Calculated properties

r2SCAN+U gives double perovskite Ca$_{2}$NiO$_{6}$W a principal component of the electric field gradient at the calcium site of -2.11 ×10²¹ V/m², a quadrupole asymmetry parameter for calcium of 0.23, a modulus of the calcium nuclear quadrupole coupling e²Qq/h of 2.09 MHz, a Ca NQR frequency ν$_{NQR}$ (highest line) of 0.444 MHz, a principal component of the electric field gradient at the nickel site of -0.85 ×10²¹ V/m² and a quadrupole asymmetry parameter for nickel of 0.62. r2SCAN+U predicts that rhombohedral Fe$_{2}$O$_{4}$Si [R$\bar{3}$] has a principal component of the electric field gradient at the silicon site of -0.30 ×10²¹ V/m² and a quadrupole asymmetry parameter for silicon of 0.00. r2SCAN predicts that orthorhombic O$_{6}$PSr$_{3}$ [Cmc2$_{1}$] has a principal component of the electric field gradient at the phosphorus site of -0.53 ×10²¹ V/m² and a quadrupole asymmetry parameter for phosphorus of 0.49. r2SCAN gives Ni8SiB2 [C2/m] a principal component of the electric field gradient at the silicon site of 2.70 ×10²¹ V/m², a quadrupole asymmetry parameter for silicon of 0.56, a principal component of the electric field gradient at the boron site of 0.39 ×10²¹ V/m², a quadrupole asymmetry parameter for boron of 0.38, a modulus of the boron nuclear quadrupole coupling e²Qq/h of 0.379 MHz and a B NQR frequency ν$_{NQR}$ (highest line) of 0.194 MHz. r2SCAN predicts that rhombohedral B$_{2}$MgO$_{6}$Sr$_{2}$ [R$\bar{3}$m] has a principal component of the electric field gradient at the strontium site of 9.32 ×10²¹ V/m², a quadrupole asymmetry parameter for strontium of 0.00, a modulus of the strontium nuclear quadrupole coupling e²Qq/h of 68.8 MHz, a Sr NQR frequency ν$_{NQR}$ (highest line) of 11.5 MHz, a principal component of the electric field gradient at the magnesium site of -0.21 ×10²¹ V/m² and a quadrupole asymmetry parameter for magnesium of 0.00. r2SCAN predicts that hexagonal Pt$_{3}$YZn$_{2}$ [P6/mmm] has a principal component of the electric field gradient at the yttrium site of 2.64 ×10²¹ V/m², a quadrupole asymmetry parameter for yttrium of 0.00, a principal component of the electric field gradient at the zinc site of -6.97 ×10²¹ V/m², a quadrupole asymmetry parameter for zinc of 0.00, a modulus of the zinc nuclear quadrupole coupling e²Qq/h of 20.6 MHz and a Zn NQR frequency ν$_{NQR}$ (highest line) of 6.17 MHz. r2SCAN predicts that orthorhombic Ag$_{2}$S$_{4}$SnSr [I222] has a principal component of the electric field gradient at the silver site of -13.8 ×10²¹ V/m², a quadrupole asymmetry parameter for silver of 0.78, a principal component of the electric field gradient at the strontium site of -2.38 ×10²¹ V/m², a quadrupole asymmetry parameter for strontium of 0.21, a modulus of the strontium nuclear quadrupole coupling e²Qq/h of 17.6 MHz and a Sr NQR frequency ν$_{NQR}$ (highest line) of 2.92 MHz. r2SCAN+U+rVV10 gives monoclinic Cd$_{2}$Cl$_{9}$Cs$_{3}$Cu [C2/m] a principal component of the electric field gradient at the copper site of -17.6 ×10²¹ V/m², a quadrupole asymmetry parameter for copper of 0.01, a modulus of the copper nuclear quadrupole coupling e²Qq/h of 93.4 MHz, a Cu NQR frequency ν$_{NQR}$ (highest line) of 46.7 MHz, a principal component of the electric field gradient at the cadmium site of -4.71 ×10²¹ V/m² and a quadrupole asymmetry parameter for cadmium of 0.08. r2SCAN gives orthorhombic Ag$_{9}$Ca$_{11}$Pd$_{4}$ [Cmmm] a principal component of the electric field gradient at the palladium site of 6.89 ×10²¹ V/m², a quadrupole asymmetry parameter for palladium of 0.57, a modulus of the palladium nuclear quadrupole coupling e²Qq/h of 110 MHz and a Pd NQR frequency ν$_{NQR}$ (highest line) of 31.2 MHz. r2SCAN+rVV10 gives rhombohedral AgCa$_{2}$Cl$_{6}$Tl [R3] a principal component of the electric field gradient at the thallium site of 10.2 ×10²¹ V/m², a quadrupole asymmetry parameter for thallium of 0.00, a principal component of the electric field gradient at the silver site of 1.69 ×10²¹ V/m² and a quadrupole asymmetry parameter for silver of 0.00. r2SCAN+rVV10 predicts that rhombohedral AgNb$_{3}$S$_{8}$V [R3m] has a principal component of the electric field gradient at the silver site of -11.1 ×10²¹ V/m², a quadrupole asymmetry parameter for silver of 0.00, a principal component of the electric field gradient at the vanadium site of -6.77 ×10²¹ V/m², a quadrupole asymmetry parameter for vanadium of 0.00, a modulus of the vanadium nuclear quadrupole coupling e²Qq/h of 8.51 MHz and a V NQR frequency ν$_{NQR}$ (highest line) of 1.82 MHz. r2SCAN gives Rh2PdIn4 [I4/mmm] a principal component of the electric field gradient at the indium site of 15.4 ×10²¹ V/m², a quadrupole asymmetry parameter for indium of 0.43, a modulus of the indium nuclear quadrupole coupling e²Qq/h of 287 MHz and an In NQR frequency ν$_{NQR}$ (highest line) of 47.0 MHz. r2SCAN gives rhombohedral GaRu$_{4}$ScZr$_{2}$ [R$\bar{3}$m] a principal component of the electric field gradient at the scandium site of 0.63 ×10²¹ V/m², a quadrupole asymmetry parameter for scandium of 0.00, a modulus of the scandium nuclear quadrupole coupling e²Qq/h of 3.33 MHz, a Sc NQR frequency ν$_{NQR}$ (highest line) of 0.714 MHz, a principal component of the electric field gradient at the zirconium site of 0.76 ×10²¹ V/m² and a quadrupole asymmetry parameter for zirconium of 0.00. r2SCAN gives La3Co2Ge2 [Immm] a principal component of the electric field gradient at the cobalt site of -4.32 ×10²¹ V/m², a quadrupole asymmetry parameter for cobalt of 0.43, a modulus of the cobalt nuclear quadrupole coupling e²Qq/h of 43.9 MHz, a Co NQR frequency ν$_{NQR}$ (highest line) of 9.23 MHz, a principal component of the electric field gradient at the germanium site of 2.08 ×10²¹ V/m² and a quadrupole asymmetry parameter for germanium of 0.85. r2SCAN gives rhombohedral Li$_{3}$CmS$_{3}$ [R$\bar{3}$] a principal component of the electric field gradient at the lithium site of -0.04 ×10²¹ V/m², a quadrupole asymmetry parameter for lithium of 0.37, a modulus of the lithium nuclear quadrupole coupling e²Qq/h of 0.039 MHz, a Li NQR frequency ν$_{NQR}$ (highest line) of 0.020 MHz, a principal component of the electric field gradient at the sulfur site of 1.51 ×10²¹ V/m² and a quadrupole asymmetry parameter for sulfur of 0.27. r2SCAN predicts that tetragonal BaCu$_{2}$O$_{5}$Y [P4/mmm] has a principal component of the electric field gradient at the copper site of -3.47 ×10²¹ V/m², a quadrupole asymmetry parameter for copper of 0.00, a modulus of the copper nuclear quadrupole coupling e²Qq/h of 18.5 MHz and a Cu NQR frequency ν$_{NQR}$ (highest line) of 9.23 MHz.